{"compound": "CuGaCr4S8", "space_group": "F-43m", "system": "neutral Cr interstitial, 28-atom cell", "method": "DFT-r2SCAN", "remark": "not the ground state; doubtful: the moment doesn't fit the electron count, so bands are partly filled on this k-mesh", "total spin moment ms of the cell [μB]": 28.6, "maximum site-projected spin moment [μB]": 3.570}
{"compound": "(110) ZnFe surface", "space_group": "P4/mmm", "system": "t_film = 5.4 Å", "method": "r2SCAN+rVV10", "remark": "doubtful: it includes the strain energy of another functional's geometry", "E_surf [J/m^2]": 2.1}
{"compound": "Nb2Pb2BaO8", "space_group": "R3m", "method": "DFT (LDA)", "remark": "doubtful: it includes the strain energy of another functional's geometry", "formation energy [eV/atom]": -2.5}
{"compound": "B5N2PAs2", "space_group": "Cm", "system": "neutral N vacancy (site 1 of 2), 30-atom cell", "method": "GW (G0W0@r2SCAN)", "calculated largest energy gap near the Fermi level [eV]": 0.583, "calculated E_gap (HOMO-LUMO) [eV]": 0.491}
{"compound": "Rh2SrO6", "space_group": "P-31m", "method": "DFT (LDA)", "near-Fermi-level density of states (DOS, window half-width ≈ 0.4 eV) [states/eV per atom]": 0.893, "maximum site-projected spin moment [μB]": 0.023}
{"compound": "NbMo5Ir2", "space_group": "P-4m2", "system": "Ti substituting for Mo (site 1 of 2), 1 in 20", "method": "DFT-r2SCAN", "cell length a [Å]": 4.992, "unit-cell parameter c [Å]": 5.011, "average distance from the dopant site to its 14 nearest neighbors [Å]": 2.902, "relative change in volume per atom [%]": 0.055}
{"compound": "TiTa2C3", "space_group": "Pmmm", "system": "neutral Ti-on-Ta antisite (site 2 of 3), 48-atom supercell, referenced to the pure elements", "method": "DFT-r2SCAN", "formation energy E_f [eV]": -0.6}
{"compound": "Al4CuCo", "space_group": "P3m1", "system": "neutral vacancy on the Al sublattice (next to 12 Al), 24-atom supercell", "method": "DFT-r2SCAN", "remark": "doubtful", "total spin moment ms of the cell [μB]": 3.842}
{"compound": "In5Al3P8", "space_group": "C2/m", "method": "DFT-HSE06", "remark": "doubtful: it includes the strain energy of another functional's geometry", "alloy formation enthalpy from the P63/mmc parent compounds AlP and InP [meV per atom]": 54.19}
{"compound": "V2Ti", "space_group": "P6_3/mmc", "method": "DFT-PBEsol", "compression modulus [GPa]": 161}
{"compound": "AlB2-type VB2", "space_group": "P6/mmm", "method": "DFT (LDA)", "near-Fermi-level density of states (DOS, window half-width ≈ 0.4 eV) [states/eV per atom]": 0.405}
{"compound": "AlIn3AsSb3", "space_group": "Pmm2", "system": "substitutional Cd on the Al site, 1 out of 4", "method": "DFT-HSE06", "calculated largest energy gap near the Fermi level [eV]": 0.433, "calculated E_gap (HOMO-LUMO) [eV]": 0.000}
{"compound": "IrMg4Ca", "space_group": "Pmma", "system": "neutral Ca-on-Ir antisite, 24-atom supercell", "method": "mBEEF", "near-Fermi-level density of states (DOS, window half-width ≈ 0.4 eV) [states/eV per atom]": 0.547}
{"compound": "BiSc4Te3", "space_group": "Cmmm", "method": "DFT (LDA)", "volume [A^3/atom]": 24}
{"compound": "Cu2ZnSiSe2Te2", "space_group": "Fmm2", "system": "neutral Te-on-Si antisite, 32-atom cell", "method": "DFT-PBEsol", "mean radial displacement of the defect's first coordination shell (positive outward) [Å]": 0.334, "maximum displacement of a host atom from its unrelaxed position [Å]": 0.532}
{"compound": "Mg2CdO3", "space_group": "Cc", "method": "DFT-r2SCAN", "calculated Eg [eV]": 2.2}
{"compound": "TiHfPb2O6", "space_group": "P-1", "system": "substitutional S on the O site (site 6 of 6), 1 out of 24", "method": "DFT-HSE06", "cell length a [Å]": 3.883, "b-axis lattice constant [Å]": 9.214, "unit-cell parameter c [Å]": 9.795, "average distance from the dopant site to its 2 nearest neighbors [Å]": 2.539, "relative change in volume per atom [%]": 4.703}
{"compound": "PdPtHf4", "space_group": "P4/mmm", "system": "substitutional Al on the Pt site, 1 out of 4", "method": "DFT-r2SCAN", "near-Fermi-level density of states (DOS, window half-width ≈ 0.4 eV) [states/eV per atom]": 0.598}
{"compound": "Al2Ca6O", "space_group": "C2/m", "system": "neutral vacancy on the Al sublattice, 36-atom supercell, referenced to the pure elements", "method": "DFT (LDA)", "remark": "doubtful: it includes the strain energy of another functional's geometry", "formation energy E_f [eV]": 1.1}
{"compound": "(110) Ru5Zr4Y surface", "space_group": "P4/mmm", "system": "t_film = 9.2 Å", "method": "BEEF-vdW", "workfunction [eV]": 4.2}
{"compound": "Hf3C2Si", "space_group": "P6_3/mmc", "method": "DFT-PBEsol", "formation energy [eV/atom]": -0.9}
{"compound": "CaSr2Ba8", "space_group": "P-1", "system": "neutral vacancy on the Ba sublattice (next to 7 Ba and 1 Sr), 33-atom supercell, referenced to the pure elements", "method": "r2SCAN+SOC", "remark": "doubtful: it includes the strain energy of another functional's geometry", "formation energy E_f [eV]": 0.9}
{"compound": "TaRuPd2", "space_group": "P4/mmm", "system": "Ni substituting for Ru, 1 in 8", "method": "DFT-HSE06", "near-Fermi-level density of states (DOS, window half-width ≈ 0.4 eV) [states/eV per atom]": 0.412}
{"compound": "fluorite-type CoSi2", "space_group": "Fm-3m", "system": "Rh substituting for Si, 1 in 16", "method": "r2SCAN+SOC", "near-Fermi-level density of states (DOS, window half-width ≈ 0.4 eV) [states/eV per atom]": 0.334}